DFT results

Task: estimate the r2SCAN meta-GGA result for orthorhombic palladium hydride Pd7H5 (Immm, No. 71).
Answer: calculated density 10.67 g/cc, decomposition energy (negative if stable) 37 meV per atom, cohesive energy 3.43 eV atom⁻¹ and density of states at the Fermi energy 0.26 per eV per atom

Task: estimate the r2SCAN meta-GGA result for triclinic gadolinium zirconium oxide GdZrO4 (P1, No. 1).
Answer: calculated density 6.25 g/cc, decomposition energy (negative if stable) 81 meV per atom and cohesive energy 6.88 eV atom⁻¹

Task: estimate the r2SCAN meta-GGA result for hexagonal strontium tungsten phosphide Sr3WP4 (P6_3, No. 173).
Answer: calculated density 3.83 g/cc, decomposition energy (negative if stable) 144 meV per atom and cohesive energy 4.26 eV atom⁻¹

Task: estimate the r²SCAN+rVV10 result for monoclinic hafnium zirconium tin oxide HfZrSnO6 (P2_1/c, No. 14).
Answer: calculated density 7.65 g/cc, decomposition energy (negative if stable) 35 meV per atom and cohesive energy 6.86 eV atom⁻¹

Q: What does r2SCAN meta-GGA give for cubic TmFePd6 intermetallic (Fm-3m, No. 225)?
A: The calculated density is 11.55 g/cc, the decomposition energy (negative if stable) is 43 meV per atom and the density of states at the Fermi energy is 0.44 per eV per atom.

Q: What does r2SCAN meta-GGA give for orthorhombic iridium arsenide Ir4As3 (Pnma, No. 62)?
A: The calculated density is 14.74 g/cc, the decomposition energy (negative if stable) is 277 meV per atom, the cohesive energy is 5.38 eV atom⁻¹ and the density of states at the Fermi energy is 0.44 per eV per atom.

Q: What does r2SCAN meta-GGA give for orthorhombic dichromium phosphide (Cr2P) (Pnma, No. 62)?
A: The calculated density is 5.84 g/cc, the decomposition energy (negative if stable) is 22 meV per atom, the cohesive energy is 3.84 eV atom⁻¹ and the density of states at the Fermi energy is 0.66 per eV per atom.

Task: estimate the r²SCAN+rVV10 result for Pt2TiSiS6 (C2/m).
Answer: calculated density 5.33 g/cc, decomposition energy (negative if stable) 42 meV per atom and cohesive energy 4.89 eV atom⁻¹

Task: estimate the r2SCAN meta-GGA result for triclinic gallium aluminum boride Ga2AlB3 (P-1, No. 2).
Answer: calculated density 4.61 g/cc, decomposition energy (negative if stable) 129 meV per atom, cohesive energy 4.55 eV atom⁻¹ and density of states at the Fermi energy 0.18 per eV per atom

Q: What does r²SCAN+rVV10 give for HgMn2Te2 (I4/mmm)?
A: The calculated density is 6.44 g/cc, the decomposition energy (negative if stable) is 52 meV per atom and the cohesive energy is 2.94 eV atom⁻¹.

Task: estimate the r2SCAN meta-GGA result for monoclinic Ba6Hf3TaMoTcO18 (Pm, No. 6).
Answer: calculated density 7.96 g/cc and cohesive energy 6.63 eV atom⁻¹

Q: What does r2SCAN meta-GGA give for tetragonal LiSiBO4 (I-4, No. 82)?
A: The calculated density is 2.77 g/cc and the cohesive energy is 6.17 eV atom⁻¹.

Q: What does r2SCAN meta-GGA give for tetragonal barium manganese nickel arsenide Ba3Mn2Ni4As6 (I4/mmm, No. 139)?
A: The calculated density is 6.31 g/cc, the decomposition energy (negative if stable) is 4 meV per atom, the cohesive energy is 4.05 eV atom⁻¹ and the density of states at the Fermi energy is 0.50 per eV per atom.

Task: estimate the r2SCAN meta-GGA result for BaCaSn2Ge2 (P-3m1).
Answer: calculated density 5.31 g/cc, decomposition energy (negative if stable) 69 meV per atom, cohesive energy 3.63 eV atom⁻¹ and density of states at the Fermi energy 0.07 per eV per atom

Q: What does r²SCAN+rVV10 give for monoclinic gold chromium tin telluride AuCrSnTe5 (P2/m, No. 10)?
A: The calculated density is 7.31 g/cc, the decomposition energy (negative if stable) is 14 meV per atom, the cohesive energy is 3.19 eV atom⁻¹ and the density of states at the Fermi energy is 0.26 per eV per atom.

Task: estimate the r2SCAN meta-GGA result for hexagonal HfNbFe3Rh intermetallic (P6_3mc, No. 186).
Answer: calculated density 10.30 g/cc, decomposition energy (negative if stable) 91 meV per atom, cohesive energy 5.61 eV atom⁻¹ and density of states at the Fermi energy 0.54 per eV per atom

Task: estimate the r2SCAN meta-GGA result for tetragonal zinc gold oxide Zn2Au2O3 (I4_1/amd, No. 141).
Answer: calculated density 9.68 g/cc, decomposition energy (negative if stable) 162 meV per atom and cohesive energy 3.44 eV atom⁻¹

Task: estimate the r2SCAN meta-GGA result for B2O2S (I41).
Answer: calculated density 1.57 g/cc, decomposition energy (negative if stable) 85 meV per atom and cohesive energy 5.98 eV atom⁻¹

Task: estimate the r²SCAN+U result for Ni2TiSiO6 (P-1).
Answer: calculated density 4.73 g/cc and decomposition energy (negative if stable) 36 meV per atom

Q: What does r2SCAN meta-GGA give for Be2B2O5 (P21)?
A: The calculated density is 3.10 g/cc and the cohesive energy is 6.42 eV atom⁻¹.

Task: estimate the r2SCAN meta-GGA result for rhombohedral Na5PI2 (R-3m, No. 166).
Answer: calculated density 2.61 g/cc, decomposition energy (negative if stable) 36 meV per atom and cohesive energy 2.35 eV atom⁻¹

Task: estimate the r2SCAN meta-GGA result for Ga2HfO5 (P-1).
Answer: calculated density 6.95 g/cc, decomposition energy (negative if stable) 104 meV per atom and cohesive energy 5.91 eV atom⁻¹

Q: What does r²SCAN+rVV10 give for orthorhombic beryllium titanium selenide BeTiSe3 (Cmcm, No. 63)?
A: The calculated density is 4.48 g/cc and the cohesive energy is 4.43 eV atom⁻¹.

Task: estimate the r²SCAN+rVV10 result for monoclinic titanium tin oxide Ti2SnO5 (P2_1/m, No. 11).
Answer: calculated density 4.69 g/cc, decomposition energy (negative if stable) 36 meV per atom and cohesive energy 6.31 eV atom⁻¹

Q: What does r2SCAN meta-GGA give for orthorhombic Nd2Mn2AlGeSi2 (Amm2, No. 38)?
A: The calculated density is 5.89 g/cc and the density of states at the Fermi energy is 0.402 per eV per atom.

Task: estimate the r²SCAN+rVV10 result for orthorhombic antimony(III) fluoride (SbF3) (Ama2, No. 40).
Answer: calculated density 4.78 g/cc and cohesive energy 3.87 eV atom⁻¹
In experiments on it, the density is 4.379 g/cm³ (orthorhombic, 294 K) and the cohesive energy is 352 kcal/mol (298 K).

Q: What does r2SCAN meta-GGA give for TiMnCo4Ge2 (Amm2) (no spin)?
A: The calculated density is 8.70 g/cc, the cohesive energy is 4.30 eV atom⁻¹ and the density of states at the Fermi energy is 1.151 per eV per atom.

Q: What does r2SCAN meta-GGA give for trigonal YMnScGaO6 (P31m, No. 157)?
A: The calculated density is 5.09 g/cc, the decomposition energy (negative if stable) is 31 meV per atom and the cohesive energy is 6.12 eV atom⁻¹.

Task: estimate the r²SCAN+rVV10 result for triclinic zirconium tungsten oxide ZrW2O7 (P-1, No. 2).
Answer: calculated density 8.01 g/cc, decomposition energy (negative if stable) 45 meV per atom, cohesive energy 6.96 eV atom⁻¹ and density of states at the Fermi energy 0.05 per eV per atom

Q: What does r²SCAN+rVV10 give for orthorhombic Cs2AgBi intermetallic (Cmcm, No. 63)?
A: The calculated density is 5.69 g/cc, the decomposition energy (negative if stable) is -6 meV per atom and the cohesive energy is 2.25 eV atom⁻¹.

Task: estimate the r²SCAN+U+rVV10 result for tetragonal Co2Sb2O5 (I4_1/a, No. 88).
Answer: calculated density 5.94 g/cc

Q: What does r2SCAN meta-GGA give for trigonal iron indium oxide Fe4In2O9 (P-3c1, No. 165)?
A: The calculated density is 6.03 g/cc, the decomposition energy (negative if stable) is 74 meV per atom and the cohesive energy is 4.94 eV atom⁻¹.